First-principles data

Crystal  Symmetry  System  Method  Calculated smallest direct gap [eV]
F2H3K5  C2/m  (1 1 0)-oriented surface, slab thickness = 14.6 Å  DFT-LDA  2.644